Computed values

compound	symmetry	functional	Debye temperature Θ_D from the average sound velocity [K]
FrRbK2Br4	P2/m	PET-MAD-S 1.6 (machine-learned potential)	134.8